Calculated properties

When BAlAs$_{2}$ (Pmm2, No. 25) (biaxially strained by +1.5% in the (001) plane) is calculated with SCAN+rVV10, the strain energy per atom is 4.433 meV per atom and the direction-averaged in-plane stress σ$_{ip}$ (positive for tension) is 2.654 GPa. When BaMnGa$_{2}$Ge (P4/mmm, No. 123) (biaxially strained by -1.2% in the (100) plane) is calculated with MACE-MPA-0 (machine-learned potential), the strain energy per atom is 3.072 meV per atom and the direction-averaged in-plane stress σ$_{ip}$ (positive for tension) is -1.887 GPa. We ran DFT (PBEsol) on YCd$_{2}$SbO$_{6}$ (R3, No. 146) (+2.25% shear deformation between [0001] and [11-20]) and found that its strain energy per atom is 1.463 meV per atom and its shear stress τ is 1.594 GPa. We ran PET-OMAD-S (machine-learned potential) on BaMgAl (I4/mmm, No. 139) (-1% uniaxial deformation along [110]) and found that its strain energy per atom is 0.420 meV per atom and its stress along the uniaxial loading direction (positive for tension) is -0.438 GPa. When 1T-tin diselenide (+3.38% shear deformation between [11-20] and [0001]) is calculated with r2SCAN+D3(BJ), the strain energy per atom is 0.845 meV per atom and the shear stress τ is 0.303 GPa. We ran r2SCAN meta-GGA on GaB$_{3}$Sb$_{2}$As$_{2}$ (Cm, No. 8) (-2% uniaxial deformation along [010]) and found that its strain energy per atom is 3.897 meV per atom and its stress along the uniaxial loading direction (positive for tension) is -3.372 GPa. We ran DFT (PBEsol) on LiIrTe2 (P-3m1) (+6.75% shear strain between [11-20] and [1-100]) and found that its strain energy per atom is 15.68 meV per atom and its shear stress τ is 3.403 GPa. We ran SevenNet-0 (machine-learned potential) on MgCd$_{2}$ZnSO$_{3}$ (Pm, No. 6) (-0.8% uniaxial deformation along [010]) and found that its strain energy per atom is 0.229 meV per atom and its stress along the uniaxial loading direction (positive for tension) is -0.567 GPa. We ran PET-MAD-S 1.6 (machine-learned potential) on cesium hexafluoroaurate (CsAuF$_{6}$) (R-3m, No. 166) (biaxially strained by +1% in the (0001) plane, cell otherwise fixed) and found that its strain energy per atom is 0.431 meV per atom and its direction-averaged in-plane stress σ$_{ip}$ (positive for tension) is 0.357 GPa. We ran DFT (PBEsol) on Ca3N2 (P-3m1) (+1.2% biaxial strain in the (10-10) plane) and found that its strain energy per atom is 0.769 meV per atom and its direction-averaged in-plane stress σ$_{ip}$ (positive for tension) is 0.622 GPa. We ran DFT-LDA on Mg$_{2}$STe (P3m1, No. 156) (-1% uniaxial deformation along [0001]) and found that its strain energy per atom is 0.417 meV per atom and its stress along the uniaxial loading direction (positive for tension) is -0.475 GPa. We ran DFT (PBEsol) on Li$_{3}$YSc$_{2}$S$_{3}$Te$_{3}$ (P31m, No. 157) (biaxially strained by +1.6% in the (10-10) plane) and found that its strain energy per atom is 3.128 meV per atom and its direction-averaged in-plane stress σ$_{ip}$ (positive for tension) is 1.286 GPa. When Hg$_{2}$GeSiAs$_{4}$ (I-4, No. 82) (-1% uniaxial deformation along [001]) is calculated with r2SCAN meta-GGA, the strain energy per atom is 0.388 meV per atom and the stress along the uniaxial loading direction (positive for tension) is -0.497 GPa. We ran DFT (PBEsol) on InGaBP$_{3}$ (P3m1, No. 156) (biaxially strained by -0.5% in the (0001) plane) and found that its strain energy per atom is 0.604 meV per atom and its direction-averaged in-plane stress σ$_{ip}$ (positive for tension) is -0.876 GPa. We ran DFT (PBEsol) on CaB$_{2}$SiO$_{6}$ (R-3, No. 148) (biaxially strained by +1% in the (11-20) plane) and found that its strain energy per atom is 1.700 meV per atom and its direction-averaged in-plane stress σ$_{ip}$ (positive for tension) is 2.850 GPa. When W (Pm-3n) (-1.5% biaxial strain in the (001) plane) is calculated with PET-OMat-S (machine-learned potential), the strain energy per atom is 15.71 meV per atom and the direction-averaged in-plane stress σ$_{ip}$ (positive for tension) is -10.46 GPa. We ran DFT (PBEsol) on Sr$_{3}$Al$_{2}$As$_{3}$P (C2, No. 5) (-2.4% uniaxial deformation along [100]) and found that its strain energy per atom is 3.693 meV per atom and its stress along the uniaxial loading direction (positive for tension) is -1.859 GPa. We ran PET-MAD-S 1.6 (machine-learned potential) on NiAs-type AlAs (P63/mmc) (-1.2% biaxial strain in the (0001) plane) and found that its strain energy per atom is 2.744 meV per atom and its direction-averaged in-plane stress σ$_{ip}$ (positive for tension) is -2.032 GPa. When rock-salt ZnO (Fm-3m) (+1.5% uniaxial strain along [001]) is calculated with r2SCAN meta-GGA, the strain energy per atom is 0.898 meV per atom and the stress along the uniaxial loading direction (positive for tension) is 1.932 GPa. We ran PET-OMAD-S (machine-learned potential) on RbTaF$_{3}$ (Pm-3m, No. 221) (biaxially strained by -2.25% in the (001) plane) and found that its strain energy per atom is 8.303 meV per atom and its direction-averaged in-plane stress σ$_{ip}$ (positive for tension) is -4.199 GPa. When stibnite-type bismuth sulfide (+2.4% shear deformation between [010] and [100]) is calculated with r2SCAN+D3(BJ), the strain energy per atom is 0.310 meV per atom and the shear stress τ is 0.165 GPa. When LaTiTaO$_{6}$ (P-31c, No. 163) (biaxially strained by +1% in the (0001) plane) is calculated with DFT (PBEsol), the strain energy per atom is 2.501 meV per atom and the direction-averaged in-plane stress σ$_{ip}$ (positive for tension) is 2.991 GPa. We ran r2SCAN meta-GGA on Ga$_{2}$Al$_{2}$N$_{3}$P (Cmm2, No. 35) (biaxially strained by +1.5% in the (001) plane, cell otherwise fixed) and found that its strain energy per atom is 6.233 meV per atom and its direction-averaged in-plane stress σ$_{ip}$ (positive for tension) is 5.095 GPa. When double perovskite strontium aluminum tantalate (-2.4% uniaxial deformation along [001]) is calculated with r2SCAN meta-GGA, the strain energy per atom is 6.091 meV per atom and the stress along the uniaxial loading direction (positive for tension) is -7.146 GPa. When CsKPdCl$_{4}$ (Pmmm, No. 47) (biaxially strained by -3% in the (001) plane) is calculated with r2SCAN meta-GGA, the strain energy per atom is 5.627 meV per atom and the direction-averaged in-plane stress σ$_{ip}$ (positive for tension) is -0.953 GPa. We ran SG4 on L12 Pd3Sn (Pm-3m) (+1.5% biaxial strain in the (111) plane, other dimensions held) and found that its strain energy per atom is 8.627 meV per atom and its direction-averaged in-plane stress σ$_{ip}$ (positive for tension) is 5.676 GPa. When Cs$_{2}$Rb$_{2}$BeAsP (R3m, No. 160) (biaxially strained by +0.75% in the (0001) plane) is calculated with r2SCAN+D3(BJ)-ATM, the strain energy per atom is 0.471 meV per atom and the direction-averaged in-plane stress σ$_{ip}$ (positive for tension) is 0.252 GPa. We ran MACE-MPA-0 (machine-learned potential) on β-tellurium trioxide (biaxially strained by -4.5% in the (11-20) plane, cell otherwise fixed) and found that its strain energy per atom is 52.89 meV per atom and its direction-averaged in-plane stress σ$_{ip}$ (positive for tension) is -17.08 GPa. When La3LuO6 (P3m1) (+2.4% uniaxial strain along [0001]) is calculated with r2SCAN meta-GGA, the strain energy per atom is 2.791 meV per atom and the stress along the uniaxial loading direction (positive for tension) is 2.432 GPa. When GaBP$_{2}$ (P3m1, No. 156) (biaxially strained by -1.5% in the (0001) plane) is calculated with revTPSS, the strain energy per atom is 5.924 meV per atom and the direction-averaged in-plane stress σ$_{ip}$ (positive for tension) is -3.850 GPa. We ran SCAN+rVV10 on strontium dialuminate (SrAl$_{4}$O$_{7}$) (C2/c, No. 15) (biaxially strained by +2% in the (001) plane) and found that its strain energy per atom is 6.682 meV per atom and its direction-averaged in-plane stress σ$_{ip}$ (positive for tension) is 4.144 GPa. When KBr$_{2}$ (C2/m, No. 12) (biaxially strained by +4.5% in the (100) plane) is calculated with r2SCAN meta-GGA, the strain energy per atom is 5.584 meV per atom and the direction-averaged in-plane stress σ$_{ip}$ (positive for tension) is 0.513 GPa.